1. LaMgAg<sub>4</sub>Zn<sub>2</sub> (R-3m, no. 166): DFT (r2SCAN) PDOS(E<sub>F</sub>) of lanthanum 5d orbitals per eV per atom of La 1.52, PDOS(E<sub>F</sub>) of lanthanum 4f orbitals per eV per atom of La 0.12, PDOS(E<sub>F</sub>) of silver 4d orbitals per eV per atom of Ag 0.044, PDOS(E<sub>F</sub>) of zinc 3d orbitals per eV per atom of Zn 0.007